{"compound": "Li23Zr12N23", "space_group": "R3", "method": "r2SCAN, with the LDA for the positron", "positron lifetime in the defect-free lattice [ps]": 178}
{"compound": "Y4PtS2", "space_group": "Cmcm", "method": "r2SCAN, with the LDA for the positron", "positron lifetime in the defect-free lattice [ps]": 194}
{"compound": "LiTl2CeF6", "space_group": "Fm-3m", "method": "r2SCAN, with the LDA for the positron", "positron lifetime in the defect-free lattice [ps]": 173}
{"compound": "Cs2LiCeF6", "space_group": "No. 225", "method": "r2SCAN, with the LDA for the positron", "positron lifetime in the defect-free lattice [ps]": 182}
{"compound": "Nb10ZnAl4", "space_group": "No. 136", "method": "r2SCAN, with the LDA for the positron", "positron lifetime in the defect-free lattice [ps]": 128}
{"compound": "antiperovskite Mg3AsN", "space_group": "Pm-3m", "method": "r2SCAN, with the LDA for the positron", "positron lifetime in the defect-free lattice [ps]": 165}
{"compound": "B13C3N12", "space_group": "No. 164", "method": "r2SCAN, with the LDA for the positron", "positron lifetime in the defect-free lattice [ps]": 222}
{"compound": "W3IrB3", "space_group": "No. 63", "method": "r2SCAN, with the LDA for the positron", "positron lifetime in the defect-free lattice [ps]": 95}